First-principles data

| Crystal | System | Theory | Remark | Result |
|---|---|---|---|---|
| gaseous Fe(C4H6) | name: (butadiene)iron | binary-encounter-Bethe (BEB) theory on Hartree-Fock orbitals with an ωB97M-V threshold | not checked against measurements; its ionization threshold is unsure; Hartree-Fock's electronic state may differ from DFT's | total electron ionization (EI) cross-section maximum 13.0 Å²; electron impact energy at maximum σ_ion 72 eV |
| gaseous GeH3(NMe2) | name: (dimethylamino)germane | binary-encounter-Bethe (BEB) theory on Hartree-Fock orbitals with an ωB97M-V threshold | not checked against measurements | total electron ionization (EI) cross-section maximum 12.3 Å²; electron impact energy at maximum σ_ion 70 eV |
| gaseous NbOCl | name: chlorooxoniobium | binary-encounter-Bethe (BEB) theory on Hartree-Fock orbitals with an ωB97M-V threshold | not checked against measurements; Hartree-Fock's electronic state may differ from DFT's | total electron ionization (EI) cross-section maximum 9.21 Å²; electron impact energy at maximum σ_ion 74 eV |
| gaseous Mg(OAc)2 | name: bis(acetato)magnesium | binary-encounter-Bethe (BEB) theory on Hartree-Fock orbitals with an ωB97M-V threshold | not checked against measurements | total electron ionization (EI) cross-section maximum 15.1 Å²; electron impact energy at maximum σ_ion 90 eV |
| gaseous Nb(NtBu)(OH)3 | name: (tert-butylimido)trihydroxoniobium | binary-encounter-Bethe (BEB) theory on Hartree-Fock orbitals with an ωB97M-V threshold | not checked against measurements; Hartree-Fock's electronic state may differ from DFT's | total electron ionization (EI) cross-section maximum 21.4 Å²; electron impact energy at maximum σ_ion 83 eV |
| gaseous AlMe(NHMe) | name: methyl(methylamido)aluminium | binary-encounter-Bethe (BEB) theory on Hartree-Fock orbitals with an ωB97M-V threshold | not checked against measurements | total electron ionization (EI) cross-section maximum 11.6 Å²; electron impact energy at maximum σ_ion 67 eV |
| gaseous BMe2Cl | name: chlorodimethylborane | binary-encounter-Bethe (BEB) theory on Hartree-Fock orbitals with an ωB97M-V threshold | not checked against measurements | total electron ionization (EI) cross-section maximum 10.7 Å²; electron impact energy at maximum σ_ion 73 eV |
| gaseous SbCl4 | name: antimony tetrachloride | binary-encounter-Bethe (BEB) theory on Hartree-Fock orbitals with an ωB97M-V threshold | not checked against measurements | total electron ionization (EI) cross-section maximum 15.5 Å²; electron impact energy at maximum σ_ion 70 eV |
| gaseous toluene | - | binary-encounter-Bethe (BEB) theory on Hartree-Fock orbitals with an ωB97M-V threshold | - | total electron ionization (EI) cross-section maximum 15.4 Å² |
| gaseous SiMe3 | name: trimethylsilyl radical | binary-encounter-Bethe (BEB) theory on Hartree-Fock orbitals with an ωB97M-V threshold | not checked against measurements | total electron ionization (EI) cross-section maximum 12.5 Å²; electron impact energy at maximum σ_ion 68 eV |
| gaseous YH2 | name: yttrium dihydride | binary-encounter-Bethe (BEB) theory on Hartree-Fock orbitals with an ωB97M-V threshold | not checked against measurements; Hartree-Fock's electronic state may differ from DFT's | total electron ionization (EI) cross-section maximum 6.99 Å²; electron impact energy at maximum σ_ion 47 eV |
| gaseous FeCpCl(CO) | name: carbonylchloro(cyclopentadienyl)iron | binary-encounter-Bethe (BEB) theory on Hartree-Fock orbitals with an ωB97M-V threshold | not checked against measurements; Hartree-Fock's electronic state may differ from DFT's; a ground state's spin is unsure | total electron ionization (EI) cross-section maximum 18.5 Å²; electron impact energy at maximum σ_ion 82 eV |
| gaseous Si(SiMe3)Cl2 | name: dichloro(trimethylsilyl)silicon | binary-encounter-Bethe (BEB) theory on Hartree-Fock orbitals with an ωB97M-V threshold | not checked against measurements | total electron ionization (EI) cross-section maximum 21.0 Å²; electron impact energy at maximum σ_ion 68 eV |
| gaseous c-C4F8 | name: octafluorocyclobutane | binary-encounter-Bethe (BEB) theory on Hartree-Fock orbitals with an ωB97M-V threshold | its ionization threshold is unsure | total electron ionization (EI) cross-section maximum 12.3 Å² |
| gaseous TiOI2 | name: diiodooxotitanium | binary-encounter-Bethe (BEB) theory on Hartree-Fock orbitals with an ωB97M-V threshold | not checked against measurements; Hartree-Fock's electronic state may differ from DFT's | total electron ionization (EI) cross-section maximum 14.1 Å²; electron impact energy at maximum σ_ion 62 eV |
| gaseous FeI | name: iron monoiodide | binary-encounter-Bethe (BEB) theory on Hartree-Fock orbitals with an ωB97M-V threshold | not checked against measurements; Hartree-Fock's electronic state may differ from DFT's; a ground state's spin is unsure | total electron ionization (EI) cross-section maximum 9.45 Å²; electron impact energy at maximum σ_ion 52 eV |